Calculated properties

Compound  Space group  Case  Method  Remark  Result  observed
hexagonal Ti$_4$CP$_2$  P$\bar{6}$2m  -  SevenNet-l3i5 (machine-learned potential)  without LO-TO splitting  highest phonon wavenumber at q = 0 (without LO–TO splitting) 574 cm⁻¹  -
monoclinic ordered Ge$_{0.5}$Si$_{0.5}$O$_2$  C2  at a pressure of 3 GPa  DFT (LDA)  -  theoretical minimum direct energy gap 4.733 eV  -
γ-InSe  R3m  -  HSE06@PBE  -  theoretical minimum direct energy gap 0.850 eV  smallest direct gap = 1.35 eV (rhombohedral)
tetragonal CGeSi$_{14}$  P$\bar{4}$2m  -  rSCAN  doubtful: it includes the strain energy of another functional's geometry  ΔH$_f$ 0.1 eV atom⁻¹  -